Calculated properties

Calculations on a surface O atom (bonded to H and Hf, and to Mo of the adsorbate; 0.1 Å below the adsorbate-free surface's top heavy atom) beside intact adsorbed MoO2Cl2 on amorphous HfO2 with a surface OH density of 6.7 nm⁻² (coverage 0.84 per nm²) with PBEsol ΔSCF on r2SCAN+rVV10 geometries (remark: its lab check passed, but had no case like this; one small patch, and a learned potential made the glass) yield a BE(O 1s) relative to E_vac of the surface prior to adsorption (single-line experimental calibration) of 536.16 eV and a binding energy offset of the oxygen 1s photoemission peak from the substrate's own peak of 1.65 eV.